First-principles data

Task: estimate the r²SCAN result for hexagonal Na2LiP (space group P63/mmc).
Answer: density 1.74 g cm⁻³, decomposition energy (negative if stable) -2 meV atom⁻¹ and cohesive energy (E_coh) 2.36 eV per atom

Task: estimate the r²SCAN result for Pd3BeH (space group P4/mmm).
Answer: density 10.01 g cm⁻³, decomposition energy (negative if stable) 5 meV atom⁻¹, cohesive energy (E_coh) 4.02 eV per atom and total DOS at the Fermi energy 0.23 per eV per atom

Task: estimate the r²SCAN result for hexagonal ScBeB (space group P63/mmc).
Answer: density 3.08 g cm⁻³, decomposition energy (negative if stable) 136 meV atom⁻¹ and total DOS at the Fermi energy 0.36 per eV per atom

Q: What does r²SCAN give for triclinic Na2Ba2UO2S4 (space group P-1)?
A: The density is 4.63 g cm⁻³, the decomposition energy (negative if stable) is -37 meV atom⁻¹ and the cohesive energy (E_coh) is 4.98 eV per atom.

Q: What does r2SCAN+U give for rhombohedral ZnNi2MnO6 (space group R3)?
A: The density is 5.87 g cm⁻³ and the decomposition energy (negative if stable) is 65 meV atom⁻¹.

Q: What does r²SCAN give for CaCO3 (space group P6322)?
A: The density is 2.68 g cm⁻³, the decomposition energy (negative if stable) is 12 meV atom⁻¹ and the cohesive energy (E_coh) is 6.07 eV per atom.
In the lab, CaCO3 (R-3c) shows a cohesive energy of 2849.3 kJ/mol (298 K, standard enthalpy of atomisation). In the lab, CaCO3 (calcite, R-3c) shows a density of 2.71 g/cm³ (at STP).

Task: estimate the r2SCAN+rVV10 result for SbAsO3 (space group Pca21).
Answer: density 5.07 g cm⁻³, decomposition energy (negative if stable) 38 meV atom⁻¹ and cohesive energy (E_coh) 4.23 eV per atom

Q: What does r²SCAN give for tetragonal MoNi4 (space group I4/m)?
A: The density is 9.70 g cm⁻³, the decomposition energy (negative if stable) is 6 meV atom⁻¹, the cohesive energy (E_coh) is 4.89 eV per atom and the total DOS at the Fermi energy is 1.06 per eV per atom.